Formula & System & Theory & Remark & Base-10 logarithm of the equilibrium fractional coverage of the intact adsorbate at 250 °C, without reactions \\
\hline
amorphous SiO$_2$ with 4.1×10¹⁴ OH/cm² & bis(2,4-dimethylpentadienyl)ruthenium adsorbed, A = 1.45 nm², P = 10 Pa & transition-state theory on rev-vdW-DF2//r2SCAN+rVV10 & not checked against measurements; one patch of a glass that a learned potential made; the slab has a lower form & -4.1 \\